DFT results

GaAs grown in a hydrogen ambient (10^0 bar, 850 °C, anion share 0.5) with Be at a doping level of 10^19.65 cm⁻³ by our DFT code (r2SCAN) (remark: in holes, at the solubility limit) -> log10 of the doping limit in cm⁻³ 20.64
Ge, doped with 10^19.63 cm⁻³ Ga, grown at 850 °C by our DFT code (r2SCAN) (remark: in holes, at the solubility limit) -> log10 of the doping limit in cm⁻³ 20.91
Ge co-doped with Ga (10^20.45 cm⁻³) and Sn (10^20.7 cm⁻³) and grown at 900 °C by our DFT code (r2SCAN) (remark: in holes, at the solubility limit) -> log10 of the doping limit in cm⁻³ 20.95
gallium-doped silicon grown at 1200 °C with a dopant concentration of 10^17 cm⁻³ by VASP (PBEsol with hybrid band edges) (remark: in holes, at the solubility limit) -> log10 of the doping limit in cm⁻³ 20.04
MoS2 grown in a hydrogen ambient (10^0 bar, 1100 °C, anion share 0.85) with Nb at a doping level of 10^19 cm⁻³ by our DFT code (r2SCAN) (remark: hydrogen from H2 or its compound with the anion, whichever gives it the lower chemical potential; in holes, at the solubility limit) -> log10 of the doping limit in cm⁻³ 20.89
indium-doped silicon grown at 1050 °C with a dopant concentration of 10^17.15 cm⁻³ by HSE (25% exact exchange in Si, 33% in Ge) defect energies with mass action (remark: in holes, at the solubility limit) -> log10 of the doping limit in cm⁻³ 16.74
Ge_(1−x)Si_x (x = 50%) doped with 10^17.9 cm⁻³ Ga and grown at 750 °C by VASP (PBEsol) (remark: in holes, at the solubility limit) -> log10 of the doping limit in cm⁻³ 20.52
magnesium-doped GaAs containing 45 mol% AlAs, with a dopant concentration of 10^18.6 cm⁻³, after growth in 10^−1 bar of hydrogen at 700 °C and anion share 1 followed by annealing at 450 °C by VASP (PBEsol) (remark: in holes, at the solubility limit) -> log10 of the doping limit in cm⁻³ 19.35
Zn-doped GaAs (10^18.5 cm⁻³) grown at 900 °C with an anion share of 0.66 by our DFT code (r2SCAN) (remark: in holes, at the solubility limit) -> log10 of the doping limit in cm⁻³ 20.74
As-doped MoTe2 (10^18 cm⁻³) grown at 650 °C with an anion share of 0.3 by VASP (PBEsol) (remark: in holes, at the solubility limit) -> log10 of the doping limit in cm⁻³ 18.16
beryllium-doped GaP containing 40 mol% GaAs, with a dopant concentration of 10^19.24 cm⁻³, after growth in 10^−2 bar of hydrogen at 1000 °C and anion share 0.65 followed by annealing at 500 °C by our DFT code (r2SCAN) (remark: in holes, at the solubility limit) -> log10 of the doping limit in cm⁻³ 20.37
Zn-doped GaSb (10^19.65 cm⁻³) grown at 700 °C with an anion share of 0.73 by our DFT code (r2SCAN) (remark: in holes, at the solubility limit) -> log10 of the doping limit in cm⁻³ 20.81